Simulation summary

alpha-cristobalite SiO₂ (101) surface, single silanol coverage 4.9 /nm², reaction O-H* + SiH2(NHtBu)2 → O-SiH2(NHtBu)* + tBuNH2 (first ligand exchange), surface cell area 1.63 nm²; r²SCAN+rVV10; ZPE contribution to the surface reaction barrier Ea, referenced to the adsorbed reactant: 0.02 eV; ZPE contribution to the saddle-point energy relative to the separated reactants: 0.04 eV; change in the pre-reaction adsorption energy on including ZPE: 0.02 eV; zero-point vibrational contribution to the energy of reaction, from isolated reactants to isolated products: 0.05 eV
2×1-reconstructed Si(001) with rebonded SB steps, otherwise H-terminated, reaction GeH3SiH3(g) → GeH2SiH3* + H* (dissociative adsorption) at two neighbouring rebonded atoms at a step's foot (bare Si and bare Si), surface cell area 4.73 nm²; r²SCAN+rVV10; ZPE contribution to the surface reaction barrier Ea, referenced to the adsorbed reactant: -0.01 eV; ZPE contribution to the saddle-point energy relative to the separated reactants: -0.02 eV; change in the pre-reaction adsorption energy on including ZPE: -0.01 eV; difference in zero-point energy between the product and the separated reactants (product minus reactants): 0.05 eV